DFT results

Q: What does r2SCAN+rVV10 give for tricarbonyl(trimethylenemethane)ruthenium adsorbed on a full inhibitor layer of trimethoxy(propyl)silane (bound by Si(nPr)(OMe)3 → SiC6H15O3* + ½ H2; 1.9 per nm²), less one molecule per cell, on clean Ru(0001) surface (1.57 nm² supercell)?
A: The shortest distance from the molecule's C to the surface's Ru is 2.32 Å, the height of the precursor's Ru above the undisturbed layer's top heavy atom is -1.1 Å and the net Bader charge of the adsorbed molecule is -0.32 e.